## Sr-Ca-Mg compound Sr8Ca2Mg (#12)
r2SCAN meta-GGA results
elastic stiffness C44: 11.4 GPa
elastic stiffness C55: 7.0 GPa
elastic stiffness C66: 6.5 GPa
elastic stiffness C15: -3.1 GPa
elastic stiffness C25: -3.1 GPa
elastic stiffness C35: 8.4 GPa

## Cr2TiSe6 (C2/m)
r2SCAN+rVV10 results
elastic stiffness C44: 20.9 GPa
elastic stiffness C55: 23.7 GPa
elastic stiffness C66: 15.7 GPa
elastic stiffness C15: 9.2 GPa
elastic stiffness C25: 0.5 GPa
elastic stiffness C35: 16.9 GPa

## Sr2PtP2 (C2/m)
r2SCAN meta-GGA results
elastic stiffness C11: 115 GPa
elastic stiffness C12: 34.6 GPa
elastic stiffness C13: 50.5 GPa
elastic stiffness C22: 154 GPa
elastic stiffness C23: 38.9 GPa
elastic stiffness C33: 106 GPa

## Mg2Pd6BP (P-1)
r2SCAN meta-GGA results
elastic stiffness C24: 5.4 GPa
elastic stiffness C25: -22.8 GPa
elastic stiffness C26: -9.2 GPa
elastic stiffness C34: 1.4 GPa
elastic stiffness C35: 3.0 GPa
elastic stiffness C36: 0.4 GPa

## Y2GaSi2 (Immm)
r2SCAN meta-GGA results
elastic stiffness C11: 146 GPa
elastic stiffness C12: 48.2 GPa
elastic stiffness C13: 61.8 GPa
elastic stiffness C22: 121 GPa
elastic stiffness C23: 54.0 GPa
elastic stiffness C33: 190 GPa

## ScMn6P4 (scandium manganese phosphide) (#187)
r2SCAN meta-GGA results
elastic stiffness C11: 247 GPa
elastic stiffness C12: 58.6 GPa
elastic stiffness C13: 65.6 GPa
elastic stiffness C33: 203 GPa
elastic stiffness C44: 98.5 GPa

## Ba-Sr-Au compound Ba2Sr3Au2 (#12)
r2SCAN meta-GGA results
elastic stiffness C44: 10.8 GPa
elastic stiffness C55: 8.7 GPa
elastic stiffness C66: 11.1 GPa
elastic stiffness C15: 3.9 GPa
elastic stiffness C25: -0.5 GPa
elastic stiffness C35: -1.0 GPa

## WRh6Pt (C2/m)
r2SCAN meta-GGA results
elastic stiffness C44: 179 GPa
elastic stiffness C55: 137 GPa
elastic stiffness C66: 190 GPa
elastic stiffness C15: -30.1 GPa
elastic stiffness C25: -0.5 GPa
elastic stiffness C35: 29.3 GPa

## Ca-Al-Sn compound Ca3Al4Sn2 (#189)
r2SCAN meta-GGA results
elastic stiffness C11: 91.3 GPa
elastic stiffness C12: 34.0 GPa
elastic stiffness C13: 34.9 GPa
elastic stiffness C33: 85.6 GPa
elastic stiffness C44: 38.4 GPa

## Fe-Pt compound Fe3Pt13 (#38)
r2SCAN meta-GGA results
elastic stiffness C44: 43.5 GPa
elastic stiffness C55: 92.9 GPa
elastic stiffness C66: 45.9 GPa

## Hf2ZrNiPd3As4 (Pm)
r2SCAN meta-GGA results
elastic stiffness C46: 3.0 GPa

## BaSeF (C2/m)
r2SCAN+rVV10 results
elastic stiffness C46: -4.2 GPa

## Cs3Cu2Br5 (cesium copper bromide) (#62)
r2SCAN+rVV10 results
elastic stiffness C44: 4.8 GPa
elastic stiffness C55: 6.9 GPa
elastic stiffness C66: 6.2 GPa

## Ni-Cu compound Ni3Cu (#25)
r2SCAN meta-GGA results
elastic stiffness C44: 60.8 GPa
elastic stiffness C55: 74.9 GPa
elastic stiffness C66: 62.7 GPa

## MnFeF5·2H2O (#74)
r2SCAN+U results
elastic stiffness C11: 140 GPa
elastic stiffness C12: 53.6 GPa
elastic stiffness C13: 36.9 GPa
elastic stiffness C22: 86.4 GPa
elastic stiffness C23: 35.6 GPa
elastic stiffness C33: 67.0 GPa

## DyTl (Pm-3m)
r2SCAN meta-GGA results
elastic stiffness C11: 72.4 GPa
elastic stiffness C12: 56.6 GPa
elastic stiffness C44: 35.4 GPa